When Li2SnGeSe3S [Cm] (+1.6% biaxial strain in the (100) plane) is calculated with GLLB-SC, the theoretical E_g is 2.6 eV.

When unstrained InSe (γ, R3m) is measured, the band gap is 1.29 eV. When InSe (indium selenide) [No. 12] (-3% [001] uniaxial strain) is calculated with r²SCAN+rVV10, the theoretical E_g is 1.5 eV.

When HfZrC (hafnium zirconium carbide) [No. 31] is calculated with HSE03, the theoretical E_g is 0.0 eV.

We ran DFT-PBEsol on WPt5 [P-62m] (+2% uniaxial strain along [1-100]) and found that its theoretical E_g is 0.0 eV.

We ran DFT (LDA) on Ga5B3Sb8 [No. 160] and found that its theoretical E_g is 0.0 eV.

When Sc4GaN5 [R-3m] is calculated with WC, the theoretical E_g is 0.3 eV.

When HfZr2Pt3Sn3 [Amm2] (on the lattice of HfZr2Pt3Zn3) is calculated with DFT-HSE06, the theoretical E_g is 0.0 eV.

When La3Zn2Sn intermetallic [No. 123] is calculated with SG4, the theoretical E_g is 0.0 eV.